Li(NH3)B3H8 [Cc] by r2SCAN+rVV10 -> density of states effective mass for electrons 1.8 mₑ, effective DOS N_c (T = 300 K) 5.8e+19 per cm³, ΔE to next CB 0.40 eV, hole effective mass 6.3 mₑ, DOS effective mass m*_DOS (holes) 13 mₑ, N_v at 300 K 1.2e+21 per cm³
Rb2MoO3(SeO3) [Pnma] by r2SCAN -> density of states effective mass for electrons 3.4 mₑ, effective DOS N_c (T = 300 K) 1.6e+20 per cm³, ΔE to next CB 0.00 eV, hole effective mass 22 mₑ, DOS effective mass m*_DOS (holes) 22 mₑ, N_v at 300 K 2.5e+21 per cm³
SrCoO3 [Pna21] by r2SCAN+U -> density of states effective mass for electrons 12 mₑ, effective DOS N_c (T = 300 K) 1.1e+21 per cm³, gap to the next-higher conduction band in the same spin channel 0.00 eV, hole effective mass 7.0 mₑ, DOS effective mass m*_DOS (holes) 7.4 mₑ, N_v at 300 K 5.1e+20 per cm³
KNpS2O8 [P-1, No. 2] by r2SCAN -> density of states effective mass for electrons 21 mₑ, effective DOS N_c (T = 300 K) 2.4e+21 per cm³, gap to the next-higher conduction band in the same spin channel 0.00 eV, E_CBM(opposite spin) − E_CBM 0.83 eV, DOS effective mass m*_DOS (holes) 20 mₑ, N_v at 300 K 2.3e+21 per cm³